At the r²SCAN+rVV10 shifted to the HSE06 gap level, Br5 In2 Rb1 Zn1 [I4/mcm, #140] shows a long-wavelength index of refraction of 2.17, an electronic contribution to the dielectric constant of 4.70, a RI at 589 nm of 2.31, a long-wavelength birefringence of 0.059, a birefringence at a wavelength of 589 nm of 0.099 and a direct absorption edge (α = 1 μm⁻¹) of 2.74 eV.

According to r²SCAN+rVV10 shifted to the HSE06 gap, C<sub>22</sub>H<sub>18</sub>O<sub>6</sub> [C2, #5] has a long-wavelength index of refraction of 1.85, an electronic contribution to the dielectric constant of 3.44, a RI at 589 nm of 1.94, a long-wavelength birefringence of 0.404, a birefringence at a wavelength of 589 nm of 0.486 and an Abbe number (ν<sub>d</sub>) of 13.

According to r²SCAN shifted to the HSE06 gap+SOC, I8 K6 Sr1 [Fm-3m, #225] has a long-wavelength index of refraction of 1.73, an electronic contribution to the dielectric constant of 2.98, a RI at 589 nm of 1.77, an Abbe number (ν<sub>d</sub>) of 26, a direct absorption edge (α = 1 μm⁻¹) of 4.83 eV and a calculated absorption onset relative to the band gap of 0.02 eV.

At the r²SCAN shifted to the HSE06 gap level, Au1 O8 Rb1 Se2 [P-1, #2] shows a long-wavelength index of refraction of 1.86, an electronic contribution to the dielectric constant of 3.45, a RI at 589 nm of 1.91, a long-wavelength birefringence of 0.261, a birefringence at a wavelength of 589 nm of 0.314 and an Abbe number (ν<sub>d</sub>) of 21.

According to r²SCAN shifted to the HSE06 gap, K2 O3 Os1 [P6<sub>3</sub>/m, #176] has a long-wavelength index of refraction of 1.74, an electronic contribution to the dielectric constant of 3.01, a RI at 589 nm of 1.77, a long-wavelength birefringence of 0.108, a birefringence at a wavelength of 589 nm of 0.110 and an Abbe number (ν<sub>d</sub>) of 27.

At the r²SCAN shifted to the HSE06 gap level, N3 Ta1 Zr1 [Pnma, #62] shows a long-wavelength index of refraction of 3.66, an electronic contribution to the dielectric constant of 13.4, a RI at 589 nm of 3.75, a long-wavelength birefringence of 0.202, a birefringence at a wavelength of 589 nm of 0.984 and a direct absorption edge (α = 1 μm⁻¹) of 0.62 eV.

At the r²SCAN+rVV10 shifted to the HSE06 gap level, NH₄F·NH₃ [#29] shows a long-wavelength index of refraction of 1.41, an electronic contribution to the dielectric constant of 1.99, a RI at 589 nm of 1.42, a long-wavelength birefringence of 0.018, a birefringence at a wavelength of 589 nm of 0.019 and an Abbe number (ν<sub>d</sub>) of 76.

At the r²SCAN shifted to the HSE06 gap level, Be1 Lu1 Na1 Se3 [Cmcm, #63] shows a long-wavelength index of refraction of 2.34, an electronic contribution to the dielectric constant of 5.45, a RI at 589 nm of 2.46, a long-wavelength birefringence of 0.121, a birefringence at a wavelength of 589 nm of 0.162 and an Abbe number (ν<sub>d</sub>) of 14.

According to r²SCAN shifted to the HSE06 gap+SOC, K2PbCd2Te4 [C2/m] has a long-wavelength index of refraction of 2.78, an electronic contribution to the dielectric constant of 7.75, a RI at 589 nm of 3.40, a long-wavelength birefringence of 0.076, a birefringence at a wavelength of 589 nm of 0.232 and a direct absorption edge (α = 1 μm⁻¹) of 1.83 eV.

At the r²SCAN+rVV10 shifted to the HSE06 gap level, C<sub>14</sub>H<sub>8</sub>Cl<sub>4</sub>K<sub>2</sub>O<sub>5</sub> [C2/c, #15] shows a long-wavelength index of refraction of 1.76, an electronic contribution to the dielectric constant of 3.09, a RI at 589 nm of 1.80, a long-wavelength birefringence of 0.235, a birefringence at a wavelength of 589 nm of 0.266 and an Abbe number (ν<sub>d</sub>) of 25.

According to r²SCAN+U shifted to the HSE06 gap, Ba2 Co1 O7 Si2 [C2/c, #15] has a long-wavelength index of refraction of 1.73, an electronic contribution to the dielectric constant of 2.98, a RI at 589 nm of 1.75, a long-wavelength birefringence of 0.009, a birefringence at a wavelength of 589 nm of 0.009 and an Abbe number (ν<sub>d</sub>) of 52.

According to r²SCAN+rVV10 shifted to the HSE06 gap, Ag1 Br4 K1 Zn1 [P2<sub>1</sub>/m, #11] has a long-wavelength index of refraction of 1.86, an electronic contribution to the dielectric constant of 3.46, a RI at 589 nm of 1.90, a long-wavelength birefringence of 0.040, a birefringence at a wavelength of 589 nm of 0.041 and an Abbe number (ν<sub>d</sub>) of 30.

At the r²SCAN+rVV10 shifted to the HSE06 gap level, C15H18O2 [P-1] shows a long-wavelength index of refraction of 1.73, an electronic contribution to the dielectric constant of 2.99, a RI at 589 nm of 1.78, a long-wavelength birefringence of 0.297, a birefringence at a wavelength of 589 nm of 0.351 and an Abbe number (ν<sub>d</sub>) of 17.

At the r²SCAN shifted to the HSE06 gap level, AgInW<sub>2</sub>O<sub>8</sub> (silver indium tungstate) [C2/c, #15] shows a long-wavelength index of refraction of 2.23, an electronic contribution to the dielectric constant of 4.97, a RI at 589 nm of 2.32, a long-wavelength birefringence of 0.147, a birefringence at a wavelength of 589 nm of 0.175 and an Abbe number (ν<sub>d</sub>) of 18.

According to r²SCAN shifted to the HSE06 gap, Au1 S3 Sc1 Sn1 [Cmcm, #63] has a long-wavelength index of refraction of 3.29, an electronic contribution to the dielectric constant of 10.8, a RI at 589 nm of 4.57, a long-wavelength birefringence of 0.253, a birefringence at a wavelength of 589 nm of 1.501 and a direct absorption edge (α = 1 μm⁻¹) of 1.75 eV.

At the r²SCAN+rVV10 shifted to the HSE06 gap level, C<sub>8</sub>H<sub>8</sub>Cl<sub>2</sub>O<sub>4</sub>S [P-1, #2] shows a long-wavelength index of refraction of 1.71, an electronic contribution to the dielectric constant of 2.92, a RI at 589 nm of 1.73, a long-wavelength birefringence of 0.094, a birefringence at a wavelength of 589 nm of 0.101 and an Abbe number (ν<sub>d</sub>) of 44.

At the r²SCAN+rVV10 shifted to the HSE06 gap level, Cs4 Ga2 Se5 [P-1, #2] shows a long-wavelength index of refraction of 2.09, an electronic contribution to the dielectric constant of 4.35, a RI at 589 nm of 2.18, a long-wavelength birefringence of 0.107, a birefringence at a wavelength of 589 nm of 0.124 and an Abbe number (ν<sub>d</sub>) of 15.

According to r²SCAN+rVV10 shifted to the HSE06 gap, C14H10F2N2 [P21/c] has a long-wavelength index of refraction of 1.95, an electronic contribution to the dielectric constant of 3.81, a RI at 589 nm of 2.12, a long-wavelength birefringence of 0.753, a birefringence at a wavelength of 589 nm of 1.014 and an Abbe number (ν<sub>d</sub>) of 5.8.

According to r²SCAN+U+rVV10 shifted to the HSE06 gap, C<sub>10</sub>H<sub>32</sub>CoN<sub>6</sub>O<sub>16</sub>S<sub>2</sub> [P-1, #2] has a long-wavelength index of refraction of 1.62, an electronic contribution to the dielectric constant of 2.63, a RI at 589 nm of 1.65, a long-wavelength birefringence of 0.205, a birefringence at a wavelength of 589 nm of 0.224 and an Abbe number (ν<sub>d</sub>) of 33.

At the r²SCAN+U shifted to the HSE06 gap level, Ni1 O2 Se1 [P1, #1] shows a long-wavelength index of refraction of 2.22, an electronic contribution to the dielectric constant of 4.92, a RI at 589 nm of 2.36, a long-wavelength birefringence of 0.304, a birefringence at a wavelength of 589 nm of 0.351 and an Abbe number (ν<sub>d</sub>) of 8.9.

At the r²SCAN+rVV10 shifted to the HSE06 gap level, Cr1 I12 Zr6 [R-3, #148] shows a long-wavelength index of refraction of 2.69, an electronic contribution to the dielectric constant of 7.22, a RI at 589 nm of 3.10, a long-wavelength birefringence of 0.024, a birefringence at a wavelength of 589 nm of 0.072 and a direct absorption edge (α = 1 μm⁻¹) of 1.77 eV.

At the r²SCAN shifted to the HSE06 gap level, N7 Si4 Sr1 Yb1 [P6<sub>3</sub>mc, #186] shows a long-wavelength index of refraction of 1.98, an electronic contribution to the dielectric constant of 3.94, a RI at 589 nm of 2.01, a long-wavelength birefringence of 0.009, a birefringence at a wavelength of 589 nm of 0.012 and an Abbe number (ν<sub>d</sub>) of 45.

According to r²SCAN+rVV10 shifted to the HSE06 gap, C<sub>18</sub>H<sub>28</sub>Br<sub>2</sub> [P-1, #2] has a long-wavelength index of refraction of 1.71, an electronic contribution to the dielectric constant of 2.93, a RI at 589 nm of 1.74, a long-wavelength birefringence of 0.229, a birefringence at a wavelength of 589 nm of 0.257 and an Abbe number (ν<sub>d</sub>) of 33.

According to r²SCAN shifted to the HSE06 gap, La1 Np1 O8 Y2 [P2/m, #10] has a long-wavelength index of refraction of 2.42, an electronic contribution to the dielectric constant of 5.85, a RI at 589 nm of 2.77, a long-wavelength birefringence of 0.165, a birefringence at a wavelength of 589 nm of 0.349 and a direct absorption edge (α = 1 μm⁻¹) of 1.97 eV.

According to r²SCAN+rVV10 shifted to the HSE06 gap, C<sub>2</sub>H<sub>14</sub>N<sub>2</sub>O<sub>16</sub>P<sub>4</sub>Sc<sub>2</sub> [P2/c, #13] has a long-wavelength index of refraction of 1.62, an electronic contribution to the dielectric constant of 2.62, a RI at 589 nm of 1.63, a long-wavelength birefringence of 0.044, a birefringence at a wavelength of 589 nm of 0.045 and an Abbe number (ν<sub>d</sub>) of 70.

At the r²SCAN shifted to the HSE06 gap level, pyrite-type NiS2 [Pa-3] shows a long-wavelength index of refraction of 2.99, an electronic contribution to the dielectric constant of 8.92, a RI at 589 nm of 3.31, a direct absorption edge (α = 1 μm⁻¹) of 2.55 eV, a calculated absorption onset relative to the band gap of 0.30 eV and a direct absorption edge (α = 10 μm⁻¹) of 2.86 eV.

At the r²SCAN shifted to the HSE06 gap+SOC level, Li2 Np1 O6 Tl1 [R3, #146] shows a long-wavelength index of refraction of 2.29, an electronic contribution to the dielectric constant of 5.25, a RI at 589 nm of 2.47, a long-wavelength birefringence of 0.000, a birefringence at a wavelength of 589 nm of 0.027 and a direct absorption edge (α = 1 μm⁻¹) of 2.40 eV.

At the r²SCAN+U shifted to the HSE06 gap level, Cs1 O6 U1 W1 [Imma, #74] shows a long-wavelength index of refraction of 2.07, an electronic contribution to the dielectric constant of 4.27, a RI at 589 nm of 2.14, a long-wavelength birefringence of 0.033, a birefringence at a wavelength of 589 nm of 0.032 and a direct absorption edge (α = 1 μm⁻¹) of 4.08 eV.

At the r²SCAN+rVV10 shifted to the HSE06 gap level, Cs2ZnPo2 [Ibam] shows a long-wavelength index of refraction of 2.35, an electronic contribution to the dielectric constant of 5.54, a RI at 589 nm of 2.65, a long-wavelength birefringence of 0.144, a birefringence at a wavelength of 589 nm of 0.182 and a direct absorption edge (α = 1 μm⁻¹) of 2.27 eV.

At the r²SCAN shifted to the HSE06 gap level, La2AgSbS5 [Cmc21] shows a long-wavelength index of refraction of 3.25, an electronic contribution to the dielectric constant of 10.5, a RI at 589 nm of 3.18, a long-wavelength birefringence of 0.254, a birefringence at a wavelength of 589 nm of 0.261 and a direct absorption edge (α = 1 μm⁻¹) of 1.05 eV.

According to r²SCAN shifted to the HSE06 gap, ordered Sr<sub>0.5</sub>Ca<sub>0.5</sub>CO<sub>3</sub> [Pmc2<sub>1</sub>, #26] has a long-wavelength index of refraction of 1.64, an electronic contribution to the dielectric constant of 2.69, a RI at 589 nm of 1.65, a long-wavelength birefringence of 0.120, a birefringence at a wavelength of 589 nm of 0.127 and an Abbe number (ν<sub>d</sub>) of 68.

At the r²SCAN shifted to the HSE06 gap level, NaZn4P3 [R-3m] shows a long-wavelength index of refraction of 3.10, an electronic contribution to the dielectric constant of 9.62, a RI at 589 nm of 3.66, a long-wavelength birefringence of 0.145, a birefringence at a wavelength of 589 nm of 0.237 and a direct absorption edge (α = 1 μm⁻¹) of 2.19 eV.